Calculated properties

r²SCAN-D4//ωB97X-D3(BJ) run on dissociation of gaseous MoCl(NH₂) into MoCl and NH₂ (remark: not checked against measurements) finished: bond strength (BDE, 0 K) = 3.29 eV
harmonic transition-state theory on r²SCAN+rVV10//rev-vdW-DF2 run on Mo(CO)₆* dissociation to Mo(CO)₅* and CO* on the silicon-terminated hexagonal MoSi₂(101̄1) surface (remark: the same calculation in rev-vdW-DF2 missed its lab check on barriers) finished: log10 of the forward rate constant in s⁻¹ at 200 °C = 2.2, log10 of the forward rate constant in s⁻¹ at 300 °C = 3.8, log10 of the forward rate constant in s⁻¹ at 400 °C = 5.0, log10 of the reactive sticking coefficient at 300 °C = -9.0
harmonic transition-state theory on rev-vdW-DF2 run on the reaction hfac* + N2H4* → Hhfac* + NH2NH* on Rh(111), Hhfac: hexafluoroacetylacetone (enol), hfac: hexafluoroacetylacetonate (remark: this method missed its lab check on barriers; the saddle has no imaginary mode on a rigid slab; a lower minimum lies just before the saddle) finished: log10 of the forward rate constant in s⁻¹ at 200 °C, per site at unit coverages = 13.0, log10 of the forward rate constant in s⁻¹ at 300 °C, per site at unit coverages = 12.8, log10 of the forward rate constant in s⁻¹ at 400 °C, per site at unit coverages = 12.6
r2SCAN run on MgO [Fm-3m], Pb on Mg's site, in its lowest form at each charge (remark: not checked against measurements) finished: relaxation volume of the defect with charge +1, electron chemical potential at the VBM = 16.1 Å³, V_rel (q = +1, EF = CBM) = 25.9 Å³
r2SCAN run on InGaZnO₄ in the amorphous phase, O atom (bonded to 1 In, 1 Ga and 1 Zn; to 2 In, 1 Ga and 1 Zn without the defect; 2.59 Å from the defect) at interstitial H (charge -1; as a hydroxyl; nearest metals Zn at 2.4 Å, Ga at 2.4 Å, Zn at 2.5 Å, In at 2.7 Å and In at 2.8 Å) (remark: such values missed their lab check; a learned potential made the glass; metals trap two of the electrons, and in HSE06 such forms are almost never as stable as charge +1) finished: ¹⁷O quadrupolar coupling constant C_Q = 4.91 MHz, asymmetry parameter η of the electric field gradient tensor = 0.59
r²SCAN with spin–orbit coupling + Boltzmann transport with a constant relaxation time run on CaPb [P4/mmm], r2SCAN structure (remark: the same calculation in r2SCAN missed its lab check on Hall coefficients for a constant mean free path; the lattice has imaginary phonons at 295 K in one or more functionals; the mean Hall coefficient's sign depends on the scattering that is assumed; so anisotropic that a polycrystal's value can lie far from the mean) finished: ordinary Hall coefficient for B ∥ a and ωcτ ≪ 1 at 295 K (RH < 0 for electrons) = -2.91 ×10⁻¹⁰ m³/C, low-field ordinary RH (295 K, H ∥ c) = -0.864 ×10⁻¹⁰ m³/C, low-field ordinary Hall constant at 295 K, averaged over field directions (positive if hole-like) = -2.23 ×10⁻¹⁰ m³/C
r²SCAN-D4//ωB97X-D3(BJ) run on gaseous SnH3Et, name: ethyltrihydridotin (remark: not checked against measurements) finished: vertical IP = 9.69 eV, ionization energy (adiabatic, cation in loosely held pieces) = 8.41 eV
ωB97M-V//ωB97X-D3(BJ) run on gas-phase dissociative ionization e⁻ + AlMe2(SiH3) → AlMe2 + SiH3⁺ + 2 e⁻ (remark: not checked against measurements) finished: 0 K thermochemical threshold energy = 11.05 eV